Simulation summary

compound & space group & system & theory & remark & result \\
\hline
NbN & Fm$\bar{3}$m, cubic & (111)[$\bar{1}$$\bar{1}$2] shear loading, all other σ$_{ij}$ = 0 & r2SCAN meta-GGA & in r2SCAN the structure is unstable, or nearly so, even before it's strained & distance between the Nb-N neighbours that the load stretches most (at 33.2% shear strain) 2.549 Å; distance between the Nb-N neighbours that the load stretches most (at 35% shear strain) 2.580 Å \\
SiO2 & P41212 & α-cristobalite structure, in tension along [100], other stresses relaxed & r2SCAN meta-GGA & - & transverse strain (along [010], at 32.5% tensile strain) 3.2 %; transverse strain (along [010], at 35% tensile strain) 3.6 %; transverse strain (along [010], at 36.7% tensile strain) 4.1 %; transverse strain (along [010], at 37.1% tensile strain) 4.2 %; transverse strain (along [010], at 37.5% tensile strain) 4.3 %; transverse strain (along [010], at 38.1% tensile strain) 4.3 % \\
tantalum cluster containing 6 atoms, supported on rhodium(111) & - & adsorbed without reacting with the surface & RPBE & the same calculation in r2SCAN+rVV10 missed its lab check; a larger cell may hold a lower, longer shape & energy of the heaped or upright form less the flat-lying form 0.42 eV \\
vapor-phase conversion of IrCl3 to Ir(N(CH3)2)Cl2 by ligand exchange with SiH3N(CH3)2 (byproduct SiH3Cl) & - & - & PBE0-D3(BJ)//ωB97X-D3(BJ) & not checked against measurements; strong spin-orbit coupling is left out & reaction enthalpy at 298 K -105.2 kJ/mol \\